* β-Ga2O3 (space group C2/m, no. 12), Hf(Ga)-Li(Ga) pair, charge +1, spin 1, on the Ga site with 4 O at a mean 1.84 Å and the Ga site with 6 O at a mean 2.00 Å, about C1 symmetry, nucleus: Ga with 4 O at 1.82 to 1.89 Å, 3.55 Å from the atom with the most spin: PBEsol on HSE06 geometries (remark: the sign means little, as η is near 1) e²qQ/h for ⁶⁹Ga -20.1 MHz
* GaN, point defect Pt(Ga), charge -1, spin 1, about C3v symmetry, nucleus: Ga with 4 N at 1.93 to 1.95 Å, 6.38 Å from the atom with the most spin, mean of 6 alike: PBEsol on HSE06 geometries (remark: the sign means little, as η is near 1) e²qQ/h for ⁶⁹Ga 3.16 MHz